Simulation summary

Compound, Symmetry, System, Method, Remark, Result
1T-PdSe₂, -, "isolated sheet, 1 layer thick", BEEF-vdW, doubtful: it includes the strain energy of another functional's geometry, energy of formation -0.13 eV/atom
tetragonal Sc-Cu-Al compound Sc₃CuAl₂ (1 0 1), No. 123, d_slab = 6.1 Å, HISS, -, calculated band gap 0.00 eV
monoclinic hafnium niobium titanium oxide HfNb₂TiO₈, No. 6, "N incorporated on the O sublattice (site 1 of 8), substitution level 1/16", HSE06, doubtful, substitution energy 1.89 eV
β-ZrSi, Cmcm, "Zn substituting for Si, 1 in 12", LDA, -, density of states within about 0.4 eV of the Fermi level 0.357 states/eV per atom
rhombohedral Sn₃PtS₇Te, No. 160, "neutral antisite S on the Sn sublattice, 24 atoms per supercell, pure elements as reference", PBEsol, -, defect formation energy 2.30 eV
monoclinic InSeS, No. 14, "Ga incorporated on the In sublattice, substitution level 1/8", PBEsol, -, substitution energy -0.07 eV
triclinic Li₂AlGaTeSe₃, No. 1, -, PET-OMat-S (machine-learned potential), -, transverse speed of sound in a polycrystal 2.103 km/s; elastic Debye temperature 237.2 K
rhombohedral MgZn₆Se₅Te₂, No. 160, "Au incorporated on the Zn sublattice (site 2 of 6), substitution level 1/18", PBEsol+D3, doubtful: it includes the strain energy of another functional's geometry, substitution energy 1.44 eV
clinopyroxene SrCoGe₂O₆ (0 0 1), -, d_slab = 7.9 Å, r²SCAN, -, surface energy 0.92 J/m2
SrAg6F8, R-3, "O substituting for F (7-fold site), 1 in 24", r²SCAN+D3(BJ)-ATM, doubtful: it includes the strain energy of another functional's geometry, substitution energy 2.60 eV
triclinic AgIn₂Te₃I, No. 1, "neutral missing In atom (next to 4 Te), supercell size: 28 atoms", HSE06, "doubtful: a missing or small moment may come from starting with too little spin, or none", calculated gap between filled and empty levels 0.000 eV
triclinic lutetium scandium copper oxide Lu₂ScCuO₆, No. 2, -, r²SCAN, doubtful, hole mass (harmonic mean over directions) 1.274 m_e
rhombohedral SnZnGe₂O₆, No. 146, "neutral missing Zn atom, supercell size: 40 atoms", PBEsol, -, density of states within about 0.4 eV of the Fermi level 0.122 states/eV per atom
orthorhombic BaScCuTe₂Se, No. 36, -, PBEsol, -, energy of mixing from BaScCuTe3 and BaScCuSe3 in the Cmcm structure 17.79 meV/atom
monoclinic manganese tin selenide MnSnSe₄, No. 10, -, r²SCAN+rVV10, -, mean spacing of the layers 6.068 Å
monoclinic barium tantalum sulfide BaTa₂S₆, No. 12, -, vdW-DF3-opt1, -, calculated band gap 1.19 eV